Task: estimate the HSE12s result for RuCuTi2 (Fm-3m).
Answer: computed electronic band gap 0.00 eV

Q: What does vdW-DF give for SrMg2N2 (P-3m1) (-1% biaxial strain in the (0001) plane)?
A: The mean atomic volume is 15.1 Å³ per atom.

Task: estimate the DFT (PBEsol) result for GaAl2As3 (P3m1) (+2.4% biaxial strain in the (11-20) plane) (remark: without LO-TO splitting).
Answer: top zone-centre optical mode 352 cm-1

Task: estimate the DFT (PBEsol) result for CdNiC2O6 (R-3) (+1% biaxial strain in the (0001) plane).
Answer: largest single-site spin moment (m_max) 1.599 Bohr magnetons, E_strain 1.450 meV per atom and average in-plane stress (tensile positive) 2.316 GPa